tetragonal Al₃Fe₄ (space group I4/mmm, #139), uniaxial strain ε = +1.5% along [001] / MEAM (force field) / energy relative to the unstrained cell 0.903 meV/atom / uniaxial stress, positive in tension 1.522 GPa
B20 RuGe (space group P213), -1% uniaxial strain along [001] / DFT-PBEsol / energy relative to the unstrained cell 0.715 meV/atom / uniaxial stress, positive in tension -1.647 GPa
trigonal In₂N₆Sc₃Y (space group P3m1, #156), (101̄0) in-plane biaxial strain of +4.5%, no out-of-plane cell relaxation / DFT-PBEsol / energy relative to the unstrained cell 64.24 meV/atom / mean in-plane stress, positive in tension 16.96 GPa
tetragonal B₇NP₆ (space group I4̄m2, #119), uniaxial strain ε = -2.4% along [001] / DFT-PBEsol / energy relative to the unstrained cell 6.488 meV/atom / uniaxial stress, positive in tension -7.896 GPa
Cd4Hg2STe5 (space group P3m1), -2% biaxial strain in the (0001) plane / DFT-r2SCAN / energy relative to the unstrained cell 6.062 meV/atom / mean in-plane stress, positive in tension -1.488 GPa
4H-SiC (space group P63mc), -3.6% biaxial strain in the (0001) plane / SCAN+rVV10 (remark: doubtful: the cell isn't fully relaxed) / energy relative to the unstrained cell 57.84 meV/atom / mean in-plane stress, positive in tension -26.27 GPa
orthorhombic Al₄GaN₅ (space group Imm2, #44), uniaxial strain ε = +0.5% along [100] / DFT-PBEsol / energy relative to the unstrained cell 0.216 meV/atom / uniaxial stress, positive in tension 1.509 GPa
tetragonal CdS₂Zn (space group P4̄m2, #115), uniaxially strained by +1.6% along [001], zero transverse strain / Stillinger-Weber (force field) / energy relative to the unstrained cell 1.787 meV/atom / uniaxial stress, positive in tension 1.575 GPa
tetragonal Bi₂Ca₂SSr₂ (space group I4/mmm, #139), uniaxial strain ε = -1.5% along [001] / PET-MAD-S 1.6 (machine-learned potential) / energy relative to the unstrained cell 2.091 meV/atom / uniaxial stress, positive in tension -1.309 GPa
tetragonal FePd (space group I4₁/amd, #141), +1% (001) biaxial strain / PET-OMat-S (machine-learned potential) / energy relative to the unstrained cell 1.470 meV/atom / mean in-plane stress, positive in tension 1.641 GPa
monoclinic CdInLiSe₃ (space group Cm, #8), +1.2% (001) biaxial strain / DFT (LDA) / energy relative to the unstrained cell 1.172 meV/atom / mean in-plane stress, positive in tension 0.636 GPa
orthorhombic CdHg₄Se₃Te₂ (space group Imm2, #44), (001) in-plane biaxial strain of +1.6%, no out-of-plane cell relaxation / DFT-PBEsol / energy relative to the unstrained cell 4.788 meV/atom / mean in-plane stress, positive in tension 1.492 GPa